* fcc Rh(111) / 4 atomic planes of CsCl-type NiAl(110) / fcc Rh(111) junction, listed from the bottom up, matched at 13:7:13 surface cells, strained by up to 1%, close-packed rows parallel, the two leads twinned: DFT (r2SCAN) (remark: an idealized interface) net Bader charge per area of the lower Rh -6.8 e/nm², net Bader charge per area of the NiAl 13.5 e/nm², net Bader charge per area of the upper Rh -6.8 e/nm²
* SrNi3Ge2 [P63/mmc]: DFT (r2SCAN) (remark: not checked against measurements) product ρλ of resistivity and mean free path (constant mean free path, along a) 9.14 ×10⁻¹⁶ Ω m², product ρλ of resistivity and mean free path (constant mean free path, along c) 128 ×10⁻¹⁶ Ω m², product ρλ of resistivity and mean free path (constant mean free path, averaged over directions) 13.2 ×10⁻¹⁶ Ω m²
* H$_2$* on CH$_2$CHCH$_2$-precovered Mo(110), 2.7 CH$_2$CHCH$_2$ nm⁻², slab area 1.12 × 10⁻¹⁴ cm² per cell: rev-vdW-DF2 shortest bond from adsorbate H to surface Mo 1.89 Å, H-H bond length within the adsorbate 0.89 Å
* an isolated pair of neutral Ni and Y atoms, lowest electronic state found, classical scattering by the repulsive part of the potential, by centre-of-mass energy: scalar-relativistic CCSD(T) (remark: not checked against measurements; less sure, as one determinant describes the pair poorly) momentum-transfer cross section (at 100 eV) 3.66 Å², momentum-transfer cross section (at 300 eV) 2.36 Å², momentum-transfer cross section (at 1000 eV) 1.36 Å², momentum-transfer cross section (at 3000 eV) 0.714 Å²
* amorphous In-Ga-Zn oxide (In:Ga:Zn = 1:1:4), Zn atom (neighbours O at 1.94, 1.96 and 2.09 Å; H at 1.75 Å; nearest metal In at 3.02 Å; 1.75 Å from the defect) at an O vacancy holding one H (charge +1; as H on metal; the missing O was bonded to 1 In and 2 Zn; nearest metals Zn at 1.8 Å, In at 2.0 Å, Zn at 3.0 Å, Zn at 3.1 Å and Ga at 3.1 Å): HSE06 ΔSCF on r2SCAN geometries (remark: not checked against measurements; a learned potential made the glass; without the cell's charged background, about 0.2 eV higher per unit of positive charge) core-level Zn 2p binding-energy shift (relative to its element's mean in the defect-free film) 0.36 eV
* isolated Na⁰–Ar⁰ atom pair, pair energy minus the sum of the isolated-atom energies, lowest state found: scalar-relativistic LDA (remark: not checked against measurements) interaction energy (0.9 Å apart) 78.19 eV, interaction energy (1 Å apart) 55.52 eV, interaction energy (1.1 Å apart) 40.30 eV, interaction energy (1.2 Å apart) 29.00 eV, interaction energy (1.3 Å apart) 20.41 eV, interaction energy (1.4 Å apart) 14.08 eV
* θ-Al2O3 [C2/m], interstitial H, in the lowest form on its migration path: hybrid DFT (HSE06) (remark: not checked against measurements) lowest principal value of the elastic dipole (positive if it expands the crystal) (charge +1, Fermi level at the valence band top) -0.8 eV, middle principal value of the elastic dipole (positive if it expands the crystal) (charge +1, Fermi level at the valence band top) 3.5 eV, highest principal value of the elastic dipole (positive if it expands the crystal) (charge +1, Fermi level at the valence band top) 6.2 eV
* bare amorphous InGaZnO4, surface Zn atom (bonded to 3 O, and to O of the adsorbate; 1.6 Å below the adsorbate-free surface's top heavy atom) beside intact adsorbed hexafluoroacetylacetone (enol), coverage 0.86 per nm²: HSE06 ΔSCF on r2SCAN+rVV10 geometries (remark: its lab check passed, but had no case like this; one small patch, and a learned potential made the glass; its calibration, in a metal, may not carry over; at best metastable, as a reacted form is lower; a bond of the surface opens) core-level Zn 2p3/2 binding energy (from the vacuum level of the adsorbate-free surface, calibrated to one measured line) 1027.44 eV
* transition state of the gas-phase oxidative addition Rh(C2H4)(acac) + NH3 → RhH(C2H4)(acac)(NH2), singlet path; acac: acetylacetonate: ωB97X-D3(BJ) magnitude of the imaginary frequency 826 cm-1, total Hirshfeld charge on the first reactant's atoms 0.13 e
* gaseous Mo(EtCp)H2⁻, quintet, anion of: (ethylcyclopentadienyl)dihydridomolybdenum: ωB97M-V//ωB97X-D3(BJ) (remark: the singlet is spin-contaminated, so the true gap may differ much; a ground state's spin is unsure) electronic energy of the singlet relative to the quintet 0.31 eV
* isolated Ta⁰–W⁰ atom pair, interaction energy as a fraction of the bare internuclear repulsion, lowest state identified: scalar-relativistic r2SCAN (remark: not checked against measurements; lacks spin-orbit coupling, which matters here) screening function (1.1 Å apart) 0.00216, screening function (1.2 Å apart) 0.00139, screening function (1.3 Å apart) 0.000875, screening function (1.4 Å apart) 0.000523, screening function (1.5 Å apart) 0.000287, screening function (1.6 Å apart) 0.000135
* cubic RuAl (ruthenium monoaluminide) [Pm$\bar{3}$m], freestanding 0.75-nm-thick (100)-oriented thin film, 5-atomic-layer slab, Al termination on both surfaces, ordered N overlayer adsorbed on the upper one at a coverage of 5.6 atoms/nm², 300 K, current ∥ [010]: DFT (r2SCAN) (remark: not checked against measurements; the adsorbed layer is unstable against desorbing as molecules) ballistic conductance per width 6.55 G₀/nm, ballistic conductance per cross-sectional area 0.680 ×10¹⁵ S/m², ratio to the bulk's ballistic conductance per area 0.537, ratio to the bulk's conductivity (at the same constant relaxation time) 0.539, ratio to the clean film's ballistic conductance (along the same crystal direction) 1.36